We ran a mean-field microkinetic model on optB88-vdW//rev-vdW-DF2 (worse than guessing on published processes) on the Pt(PF3)4–purge–Si3H8–purge sequence for thermal ALD of PtSi on the Si-terminated PtSi(011) substrate (lattice constants b < a < c) (doses: 10 Pa for 2 s then 100 Pa for 10 s, with 5 s purges) (remark: this model missed its lab check; growth from the precursor alone may be false; its growth probably isn't truly self-limited; saturation is unsure, as dense layers rebuild the surface; no growth of PtSi; that may be false, as this functional puts deposition too far uphill) and found that its net Pt deposition per ALD cycle at 100 °C is 0.00 atoms/nm² and its net Si deposition per ALD cycle at 100 °C is 0.00 atoms/nm².